Calculations on the removal of one surface atom as SiHF2(g) on 4H-SiC(0001) with one H on each top Si atom, after adsorbing 6.1 HF per nm² (A = 0.98 nm² per surface cell) with r2SCAN+rVV10 (remark: not checked against measurements; a rebuilt layer, which a real surface needn't reach; an upper bound; on the hexagonally stacked one of this polytype's two terraces) yield a lowest removal energy found among the sites, with any ligands supplied by the surface of 3.08 eV.

With HSE06//r2SCAN+rVV10, we obtain for the removal of one surface atom as Si(g) on initially unpassivated, dimerized silicon (100) in the buckled p(2×2) structure, after adsorbing 10.2 nitrogen atoms per nm² (A = 1.18 nm² per surface cell) (remark: not checked against measurements; a rebuilt layer, which a real surface needn't reach; an upper bound) a lowest removal energy found among the sites, with any ligands supplied by the surface of 3.75 eV.

With RPBE//r2SCAN+rVV10, we obtain for the removal of one surface atom as NH3(g) on GaN(0001) with 75% of the surface Ga atoms terminated by OH and 25% by H2O, after adsorption of 1.9 HF/nm² (A = 1.05 nm² per surface cell) (remark: not checked against measurements; a rebuilt layer, which a real surface needn't reach; an upper bound; the polar slab has an unscreened field; the starting surface has a lower form) a lowest removal energy found among the sites, with any ligands supplied by the surface of 0.70 eV.

With RPBE//r2SCAN+rVV10, we obtain for the removal of one surface atom as NbO2(g) on initially bare Nb(110), after adsorbing 26.1 O per nm² (0.92 nm² cell) (remark: not checked against measurements; a rebuilt layer, which a real surface needn't reach; an upper bound) a lowest removal energy found among the sites, with any ligands supplied by the surface of 7.90 eV.

Calculations on the removal of one surface atom as H2O(g) on rearranged form of fluorinated α-Al2O3(1-102), with terminal F and bridging F, after adsorbing 3.3 HF per nm² (A = 1.22 nm² per surface cell) with RPBE//r2SCAN+rVV10 (remark: not checked against measurements; a rebuilt layer, which a real surface needn't reach; an upper bound) yield a lowest removal energy found among the sites, with any ligands supplied by the surface of 1.94 eV.

With RPBE//r2SCAN+rVV10, we obtain for the removal of one surface atom as PF3(g) on InP(110) surface carrying 20.4 adsorbed fluorine atoms per nm², with no adsorbates beforehand (A = 1.47 nm² per surface cell) (remark: not checked against measurements; a rebuilt layer, which a real surface needn't reach; an upper bound) a lowest removal energy found among the sites, with any ligands supplied by the surface of -0.58 eV.

With rev-vdW-DF2//r2SCAN+rVV10, we obtain for the removal of one surface atom as Rh(g) on S/Rh(100) with 3.5 S atoms nm⁻² adsorbed on the originally clean surface (A = 1.15 nm² per surface cell) (remark: not checked against measurements; an upper bound) a lowest removal energy found among the sites, with any ligands supplied by the surface of 7.07 eV.

Calculations on the removal of one surface atom as H2O(g) on initially bare rutile GeO2(110), after adsorbing 2.8 HCl per nm² (1.07 nm² cell) with RPBE//r2SCAN+rVV10 (remark: not checked against measurements; an upper bound; sensitive to the slab's thickness) yield a lowest removal energy found among the sites, with any ligands supplied by the surface of 1.98 eV.